Simulation summary

[rigid-ion Morse (force field)] ZrTi2GeO8 [Pmmm] (remark: doubtful: the cell and its end members may not have kept one structure): energy of mixing from Zr3GeO8 and Ti3GeO8 in the Pmmm structure = 23.29 meV/atom
[r2SCAN+SOC] TiZr2GeO8 [Pmmm] (remark: doubtful: the cell and its end members may not have kept one structure): energy of mixing from Zr3GeO8 and Ti3GeO8 in the Pmmm structure = 49.08 meV/atom